{"formula": "AlTlCs2F6", "sg": "Fm-3m", "case": "gap: G0W0", "xc": "the Bethe-Salpeter equation (on r2SCAN's bands, from G0W0's gap)", "calculated first bright exciton energy (based on the G0W0 gap) [eV]": 7.41}
{"formula": "B1 KF", "case": "gap: G0W0", "xc": "the Bethe-Salpeter equation (on r2SCAN's bands, from G0W0's gap)", "calculated first bright exciton energy (based on the G0W0 gap) [eV]": 8.85}